r2SCAN gives GaAlS2Se (Cm, monoclinic) (remark: without LO-TO splitting) an ω_max(Γ) of 498 cm^-1.